HSE run on TiSn4O10 (P-1, triclinic) finished: theoretical bandgap = 3.70 eV
r²SCAN run on Ti4Ta2C5 (C2), no spin finished: theoretical bandgap = 0.00 eV
evGW0 run on BaSrYNbO6 (F-43m) finished: theoretical bandgap = 5.26 eV
HSE run on Ca2NI (R-3m, rhombohedral) finished: theoretical bandgap = 3.34 eV